First-principles data

HSE12 run on CsRbPdSe2 [Imm2], (010) surface plane, 15.2 Å film finished: EA = 2.94 eV
r²SCAN run on CsRbSb2S4 [C2], (100) surface plane, 7.9 Å film finished: EA = 1.85 eV
HISS run on hexagonal LaH3O3, (0001) surface plane, 9.5 Å film finished: EA = 0.87 eV
TASK run on hafnium germanate [P-421m], (100) surface plane, 6.9 Å film finished: EA = 2.83 eV